Calculated properties

Ni$_{6}$FeGe (P4/mmm)
functional: r2SCAN+rVV10
mean density of states in a window of roughly ±0.4 eV centred on E$_{F}$: 0.568 states/eV per atom
spin polarisation near the Fermi level: -46.27 %
max. atomic spin moment m$_{s}$: 3.255 μ_B